Calculated properties

With DFT (r2SCAN), we obtain for C₂NiPu (#38) a near-Fermi-level density of states (DOS, window half-width ≈ 0.4 eV) of 0.834 states/eV per atom, a spin polarization near the Fermi level of 63.35 % and a largest on-site spin moment of 4.681 μ_B. Calculations on ordered Ta₀.₅Nb₀.₅Zn (#99) with r2SCAN+D3(BJ)+SOC yield a near-Fermi-level density of states (DOS, window half-width ≈ 0.4 eV) of 0.772 states/eV per atom and an energy of mixing ΔE_mix (reference states: TaZn and NbZn, both in space group P4/nmm) of 0.418 meV atom⁻¹.